Computed values

| formula | symmetry | method | result |
|---|---|---|---|
| spinel ZnGa2O4 | No. 227 | HSE06 | calculated minimum direct energy gap 4.61 eV; calculated Eg (with SOC) 4.40 eV |
| PbZrO4 | No. 13 | G0W0 from r²SCAN (with r²SCAN's spin-orbit coupling added) | calculated spin-orbit-corrected G0W0 minimum direct gap 3.62 eV; calculated direct QP gap minus fundamental QP gap (G_0W_0, SOC included) 0.17 eV |
| CsLa2CuSe4 | No. 63 | r2SCAN | density ρ 5.38 g/cm^3; energy relative to the most stable decomposition products -20 meV/atom; cohesion energy 4.66 eV atom⁻¹ |
| TeS2 | No. 166 | HSE06 | calculated minimum direct energy gap 1.39 eV; density ρ 3.83 g/cm^3; energy relative to the most stable decomposition products 190 meV/atom |
| Ca2BN | Pnma | r2SCAN | density ρ 2.28 g/cm^3; energy relative to the most stable decomposition products 30 meV/atom; cohesion energy 4.59 eV atom⁻¹; density of states at the Fermi level 0.39 per eV per atom |
| antifluorite Mg2Ge | - | G0W0 from r²SCAN (with r²SCAN's spin-orbit coupling added) | calculated spin-orbit-corrected G0W0 minimum direct gap 1.87 eV; calculated direct QP gap minus fundamental QP gap (G_0W_0, SOC included) 1.18 eV |
| CoRu3 | No. 221 | r2SCAN | volume per atom 13 A^3/atom |
| RuRh4 | R-3m | r2SCAN | current spin polarisation (positive for majority spin) 0.00 %; smallest unscreened plasma frequency for any polarisation direction 6.95 eV; ωp (maximum over directions) 9.12 eV; ρλ product 4.1 10⁻¹⁶ Ω m²; best-axis resistivity scaling figure of merit ρ0 × λ 3.6 10⁻¹⁶ Ω m²; ρ0λ along the worst transport axis 6.0 10⁻¹⁶ Ω m² |